Simulation summary

At the rev-vdW-DF2//r2SCAN+rVV10 level, the reaction Si2H6(g) → SiH3* + SiH3* (dissociative adsorption; SiH3 goes to the Ge atom and SiH3 to the Ga atom) at the two atoms of one dimer (bare Ge and bare Ga) on otherwise H-terminated Ge(001)-(2×1) (periodic surface cell, 2.56 nm²) (remark: not checked against measurements) shows an adsorption energy before reaction, E(adsorbed) − E(separated) of -0.36 eV and an energy of reaction, from isolated reactants to product of -1.17 eV.
At the DD-RSH-CAM level, Ti incorporated on the Sn sublattice (Ti_Sn) in ordered inverse spinel Zn2SnO4 (P4_122) (remark: this charge state isn't settled) shows a shortest Ti–O separation, defect charge +2 of 1.86 Å, a displacement of Ti from the lattice site in charge state +2 of 0.28 Å, a shortest Ti–O separation, defect charge 0 of 1.86 Å and a displacement of Ti from the lattice site in charge state 0 of 0.08 Å.
At the HSE level, the F-Mn pair (F_N–Mn_Ga) in alpha-GaN (charge +2, spin 2, about Cs symmetry, nucleus: Ga with 4 N at 1.94 to 1.97 Å, 3.3 Å from the atom with the most spin) shows a ⁶⁹Ga quadrupole coupling constant of 6.73 MHz, an asymmetry of the EFG tensor of 0.55, a spin density integrated over the atom's Voronoi cell of 0.008 electrons, a s-projected spin magnetization within the atom's PAW sphere of 0.004 electrons and a p-orbital spin population in the atom's PAW sphere of 0.005 electrons.
At the PBE0-D3(BJ) on r2SCAN+rVV10 geometries level, one H2 molecule in amorphous phase of Ta3N5 (lowest-energy site in one cell, centered 2.58 Å from the nearest atom of the pristine glass, shortest contact H–N 2.45 Å) (remark: not checked against measurements; a learned potential made the glass; for the intact gas, which may also react with the glass) shows an energy of solution from the gas phase (negative if energetically favourable) of 0.02 eV.
According to r²SCAN, an O atom (bonded to 1 Ga and 2 Zn; 2.97 Å from the defect) at an O vacancy (charge +2; the missing O was bonded to 4 Zn; nearest metals Zn at 2.3 Å, Zn at 2.4 Å, Zn at 2.4 Å, Zn at 3.3 Å and Zn at 3.4 Å) in InGaZnO4 (amorphous) (remark: not checked against measurements; a learned potential made the glass; without the cell's charged background, about 0.2 eV higher per unit of positive charge; with the core hole its sign may differ) has an O 1s BE shift (initial state only) vs. mean O BE of the defect-free film of 0.10 eV and an O 1s binding energy shift in the initial-state approximation, relative to the same atom without the defect of 0.51 eV.
According to HSE06 ΔSCF on r2SCAN+rVV10 geometries, a C atom (bonded to 2 F and 2 C; C-F 1.31 to 1.42 Å, C-C 1.57 Å) of intact adsorbed octafluorocyclobutane on β-Si3N4 (0001) surface without adsorbates (coverage 0.67 × 10¹⁴ cm⁻²) (remark: its lab check passed, but had no case like this; the surface is metastable, as it has a lower form; at best metastable, as a reacted form is lower; less sure, as electrons probably drifted into a level that the hole pulls down) has a binding energy Eb of the carbon 1s level with respect to the vacuum level of the surface without adsorbates (calibrated to one measured line) of 297.11 eV.
At the rev-vdW-DF2 level, the band of the Mo-S stretch of S bonded to Ge and Mo (one mode per cell) at the reacting site after the step S-H* + MoO2Cl2 → S-MoO2Cl* + HCl on dimerized Ge(100)-(2×1) slab with one Ge–SH and one Ge–H bond per dimer (all Ge–SH on the same side of the row) (supercell cross-section 1.3 nm²) (remark: not checked against measurements; the product may have lower forms) shows an infrared intensity per cell for polarization perpendicular to the surface of 0.2 km/mol.
According to HSE06 on r2SCAN geometries, an O atom (neighbours Ga at 1.81 Å (which has 4 O), Ga at 1.85 Å (4 O), In at 2.18 Å (5 O); 3.27 Å from the defect) at an O vacancy holding one H (charge +1; as H on metal; the missing O was bonded to 1 In and 2 Ga; nearest metals Ga at 1.6 Å, In at 2.3 Å, Ga at 2.7 Å, Ga at 2.9 Å and Ga at 3.2 Å) in amorphous ternary oxide containing indium and gallium in a mole ratio of 1 to 5 (remark: such values missed their lab check; a learned potential made the glass; includes a lasting rearrangement of the glass) has a ¹⁷O quadrupolar coupling constant C_Q of 6.20 MHz and an asymmetry ηQ of the quadrupole coupling tensor of 0.35.
According to r2SCAN+rVV10, S/WC(0001) (W-terminated, clean), single adatom has an adatom–W bond length (shortest) at the lowest-barrier diffusion transition state of 2.37 Å, a vertical distance above the clean surface's outermost atom at the saddle of the minimum-barrier hop of 1.81 Å, a Bader charge at the saddle point of the lowest-barrier hop of -0.91 e and a magnitude of the adatom's Hirshfeld magnetic moment (spin only) at the easiest hop's transition state of 0.00 μ_B.
At the DD-r2SCAN level, the Cl-H pair (Cl_C–H_i) in 4H-SiC (P6_3mc) (C_k site, net magnetic moment 0 μB when the charge is +2 and 1 μB when it is +1) (remark: such values missed their lab check) shows a vertical emission energy for radiative capture of an electron by the defect in charge state +2 of 0.66 eV, a vertical optical transition energy for electron ionization at q = +1 of 1.90 eV, a vertical emission energy for radiative capture of a hole by the defect in charge state +1 of 1.60 eV and a vertical photoionisation energy for hole release from charge state +2 of 2.85 eV.
According to B3LYP-D4/C-PCM with no outer waters, the aqueous [Cu(C2H3O3)(H2O)] complex (distorted T-shaped, singlet, ligand bound by 1 alcohol OH and 1 carboxyl O, protonated at coordinated alcohol O; ligand, in any protonation state: glycolate) has a maximum harmonic vibrational wavenumber of 3806 cm^-1.
According to r²SCAN, an O atom (bonded to 2 In, 1 Ga and 1 Zn; 2.87 Å from the defect) at interstitial H (charge +1; as a hydroxyl; nearest metals Ga at 2.3 Å, Ga at 2.6 Å, In at 2.7 Å, Ga at 2.8 Å and In at 3.0 Å) in amorphous 1:2:1 indium-gallium-zinc oxide (remark: not checked against measurements; a learned potential made the glass; without the cell's charged background, about 0.2 eV higher per unit of positive charge; with the core hole its sign may differ) has an O 1s BE shift (initial state only) vs. mean O BE of the defect-free film of 0.01 eV and an O 1s binding energy shift in the initial-state approximation, relative to the same atom without the defect of 0.19 eV.
According to RPBE on PBEsol geometries, substitutional Ni (Pt site) at the 1/2⟨110⟩ dislocation of 60° character in cubic Pt (Fm-3m) (b = 1/2⟨110⟩, line direction ⟨110⟩, slip plane (111), defect spacing of 8.3 Å along the line) (remark: the same calculation in r2SCAN missed its lab check in other metals; relaxed with another moment than this method's) has a dislocation binding energy Eb (Eb > 0 means attraction) of 0.07 eV.
At the RPBE on r2SCAN geometries level, Fe incorporated on the vanadium sublattice (Fe_V) in hexagonal V2AlC (P6_3/mmc) (remark: not checked against measurements) shows a heat of solution of iron (references: bulk Fe and bulk V) of 1.35 eV.
At the RPBE level, Mn at the Mo(110)/TiN(111) coincidence interface with N-terminated TiN (areal solute density 1/0.98 nm⁻², commensurate 14:13 surface cells, θ = 0.8°, ε(TiN) = 0.2%, -2.7%) (remark: the same calculation in r2SCAN missed its lab check; an idealized interface, with no sites tried inside the TiN; the fracture surfaces are metastable) shows a Rice-Wang ΔW_sep per solute, solute retained on the cleaved Mo surface (< 0 embrittling) of -0.53 eV.
At the DD-PBE0 level, hydrogen interstitial (H_i) in amorphous In-W oxide with In:W = 5:1 (165-atom cell, configuration 5, Fermi energy at the conduction band edge, ½H2 reference) (remark: a learned potential made the glass; not checked against measurements) shows a formation energy of the energetically most favourable site, charge +1 of -0.38 eV, a minimum formation energy across sites in the -1 charge state, excluding non-hydride configurations at -1 of 0.06 eV and a formation energy of a hydroxyl with two nearby trapped electrons at the most stable site in charge state -1 of -0.58 eV.
At the HSE06 on r2SCAN geometries level, Mo-doped MgZnO2 (Pmc2₁), 6.25% Mo_Mg, 1.3×10²¹ cm⁻³ (ordered alloy, periodic array of neutral dopants, at the undoped r2SCAN lattice, site symmetry 1, no spin-orbit coupling) (remark: this method missed its lab check; another form is close in energy, and other methods may prefer it) shows a rigid-band blue shift of the absorption edge of the undoped host at the same electron density of 1.117 eV, an optical effective mass of the undoped host in the rigid-band approximation at the same electron concentration of 0.488 mₑ and an unscreened plasma energy of the undoped host in the rigid-band approximation at the same electron concentration of 1.93 eV.
At the r²SCAN level, a Ga atom (bonded to 4 O; to 5 O without the defect; 3.36 Å from the defect) at an O vacancy (charge 0; the missing O was bonded to 3 In and 1 Zn; nearest metals In at 2.2 Å, In at 2.3 Å, Zn at 2.4 Å, Zn at 3.2 Å and Zn at 3.2 Å) in amorphous In-Ga-Zn oxide (In:Ga:Zn = 2:1:3) (remark: such values missed their lab check; a learned potential made the glass; it may ionize in a larger cell; includes a lasting rearrangement of the glass) shows a gallium-71 quadrupolar coupling C_Q of 19.0 MHz and an asymmetry ηQ of the quadrupole coupling tensor of 0.36.
According to PW6B95-D3(BJ)//ωB97X-D3(BJ), the gas-phase abstraction pathway from Al(CH3)3 + Br to Al(CH2)(CH3)2 + HBr has a ΔrH(298 K) of 47.4 kJ/mol.
At the r²SCAN level, an O vacancy near the interface of amorphous La2O3 on amorphous HfO2 (0.4 Å into the amorphous La2O3 from interface 2, at a site bonded to 1 Hf + 3 La) (remark: one site in one model; shallow levels aren't counted; the defect moves or rebonds away from this site; a lower structure may be missing) shows a stable charge state at the VBM of amorphous La2O3 of 2 e and a defect charge state with the Fermi level at the conduction band edge of amorphous La2O3 of 0.00 e.
At the DD-PBE0 on HSE06 geometries level, the S-H pair (S_As–H_i) in zincblende GaAs (charge +1, spin 1/2, about C3v symmetry, nucleus: Ga with 1 H at 1.76 Å and 3 As at 2.42 Å, 3.36 Å from the atom with the most spin) (remark: this charge is never the stable one; the isotropic part lacks core polarization) shows an A_iso(⁶⁹Ga) of 399 MHz and a dipolar hyperfine coupling T(⁶⁹Ga) (A∥ = A_iso + 2T) of 83.7 MHz.
At the HISS level, N_O with added H near the a-SiO2/a-InGaZnO4 interface (1.1 Å into the a-InGaZnO4 from interface 2) (remark: one site in one model; not checked against measurements) shows a binding energy of H relative to a free H atom (positive if bound), charge state 0 before and after binding of 4.64 eV and a hydrogen binding energy (positive when bound, relative to the free atom) for EF at the bottom of the conduction band of amorphous InGaZnO4 of 2.97 eV.
According to HSE, interstitial N in HfZrO4 (Pc) (net spin 1 μB at charge +4 and 0 μB at charge +3, in a metastable form at charge +3) (remark: one charge is never the lowest (negative U); an unsure charge correction; such barriers missed their lab check, and real ones can be far lower) has a classical electron-capture energy barrier from the crossing of the configuration-coordinate curves, initial charge +4 of 1.93 eV.
According to r2SCAN on HSE06 geometries, the Ge-S pair (Ge_Al–S_N) in wurtzite AlN (P6_3mc) (charge +1, spin 1/2, about Cs symmetry, nucleus: Al with 4 N at 1.87 to 1.90 Å, 3.21 Å from the atom with the most spin, mean of 2 alike) (remark: this charge is never the stable one) has a ²⁷Al quadrupolar coupling constant of -1.74 MHz and a spin density integrated over the atom's Voronoi cell of 0.009 electrons.